{"formula": "orthorhombic Ti₆Ru₅Ir", "sg": "Immm", "case": "(001) surface, 6.5 Å film", "xc": "HISS", "calculated band gap Eg [eV]": 0.00}
{"formula": "monoclinic Ba₂Sr₈Mg", "sg": "C2/m", "case": "(110) surface, 12.1 Å film", "xc": "DFT-HSE06", "calculated band gap Eg [eV]": 0.00}